O-covered CoSi$_{2}$(111), Si-Co-Si trilayer terminated (8.2 O per nm², starting from the bare surface), 1.10 nm² cell by rev-vdW-DF2//r²SCAN+rVV10 (remark: a rebuilt layer, which a real surface needn't reach) → work function Φ 5.49 eV, ΔΦ relative to the unmodified surface 0.19 eV